DFT (LDA) predicts that TiNi2Ga (P4/mmm) has a DOS within ~0.2 eV of E<sub>F</sub> of 0.810 states/eV per atom and a ⟨v<sub>F</sub>⟩ of 2.641 10⁵ m/s. DFT (r2SCAN) predicts that the (110) surface of orthorhombic Hg<sub>2</sub>Ba (Imma) (8.6 Å film) has a DOS within ~0.2 eV of E<sub>F</sub> of 0.899 states/eV per atom. DFT (r2SCAN) predicts that the (001) surface of cubic CeO (Fm-3m) (14.8 Å film) has a DOS within ~0.2 eV of E<sub>F</sub> of 1.423 states/eV per atom. rMS-RPBEl predicts that the (0001) surface of Tb2O3 (P-3m1) (5.8 Å film) has a DOS within ~0.2 eV of E<sub>F</sub> of 2.066 states/eV per atom, a spin polarization near the Fermi level of -100 % and a largest atomic spin magnetic moment of 5.810 Bohr magnetons. DFT-PBEsol gives tetragonal RhNb (P4/mmm) a DOS within ~0.2 eV of E<sub>F</sub> of 0.807 states/eV per atom and a ⟨v<sub>F</sub>⟩ of 6.207 10⁵ m/s. DFT (r2SCAN) gives the (010) surface of orthorhombic ordered Zr<sub>0.5</sub>Ti<sub>1.5</sub>N (Amm2) (10.4 Å film) a DOS within ~0.2 eV of E<sub>F</sub> of 0.685 states/eV per atom. DFT (r2SCAN) predicts that a (100) film of Ba2Ag (about 12 Å thick, with Zn for the outermost Ag) has a DOS within ~0.2 eV of E<sub>F</sub> of 1.107 states/eV per atom. WC predicts that a thin film exposing the (110) face of RuTi (about 9 Å thick, with Fe for the outermost Ti) has a DOS within ~0.2 eV of E<sub>F</sub> of 0.804 states/eV per atom, a spin polarization near the Fermi level of -28.61 % and a largest atomic spin magnetic moment of 2.894 Bohr magnetons. DFT (LDA) predicts that the (010) surface of AgCuNiSn (P21/m) (8.6 Å film) has a DOS within ~0.2 eV of E<sub>F</sub> of 0.470 states/eV per atom. DFT (r2SCAN) gives the (110) surface of Sr2PdAg (Fm-3m) (10.6 Å film) a DOS within ~0.2 eV of E<sub>F</sub> of 0.499 states/eV per atom. HSEsol predicts that Pt5Cu (C2/m) has a DOS within ~0.2 eV of E<sub>F</sub> of 0.742 states/eV per atom. hybrid DFT (HSE06) gives the (100) surface of MgLa2N2 (I4/mmm) (9.3 Å film) a DOS within ~0.2 eV of E<sub>F</sub> of 0.372 states/eV per atom.